DFT results

AgAuSn₄Bi₆ in P1 by HISS → calculated energy gap 0.00 eV
ordered BaZn₀.₅Cd₁.₅Ge₂ in C222 by DFT-HSE06 → calculated energy gap 0.00 eV
BaPdO₃ in P6₃mc by rSCAN → calculated energy gap 1.87 eV
Sr₂ScSbO₆ in I4/m by DD-r2SCANH → calculated energy gap 6.88 eV
VNO₅ in P4/nmm by MN12-SX → calculated energy gap 3.18 eV
ordered Al₀.₆Ga₀.₄P₀.₂As₀.₈ in Imm2 by HSE12 → calculated energy gap 2.28 eV
ordered ZnSnAs₁.₅Sb₀.₅ in C2, -0.8% biaxial strain in the (001) plane by DFT-PBEsol → calculated energy gap 0.00 eV
Th₂N₂Se in P3̄m1, +2% uniaxial strain along [1-100], other dimensions held by HISS+SOC → calculated energy gap 2.78 eV
Al₆P₃As₂Sb in Pmm2 by HSEsol → calculated energy gap 1.30 eV
Cu2ZrCl6 in R-3 by revPBE0 → calculated energy gap 3.80 eV
RuCoAl in Cmcm, -0.8% biaxial strain in the (001) plane by HSE12 → calculated energy gap 0.00 eV
PbBrCl in P2₁/m by rVV10 → calculated energy gap 2.84 eV
CsSrTlCl₆ in P312 by HISS → calculated energy gap 4.34 eV
CaCu₄P₂ in R3̄m, on the lattice of CaCu4As2 by DFT-PBEsol → calculated energy gap 0.00 eV
Ag2ZnSiSSe3 in Cm by DFT (LDA) → calculated energy gap 0.40 eV
TaVSi₂P₂ in P4mm by HISS → calculated energy gap 0.00 eV